[r²SCAN+rVV10] Mg:ZrO2 in the antipolar Pbca phase, 6.25 cation% Mg, with compensating V_O on 3.12% of O sites, clamped to the polar phase's (111) plane at 0% biaxial strain, in its own lowest orientation, one quasi-random Zr30Mg2O62 cell: effective coordination number of Mg = 5.6, average bond length lav of Mg = 2.127 Å, effective coordination number of Zr = 6.7, average bond length lav of Zr = 2.147 Å, effective coordination number of O = 3.4, average bond length lav of O = 2.146 Å
[r²SCAN+rVV10] Al0.75Sc0.25N, layered hexagonal, buckling suppressed by constraint, cation-site dopants Mg (8.33%) and Si (8.33%), stress-free, one quasi-random Al28Sc12Si4Mg4N48 cell: effective coordination number of Mg = 4.8, average bond length lav of Mg = 2.095 Å, effective coordination number of N = 4.4, average bond length lav of N = 1.984 Å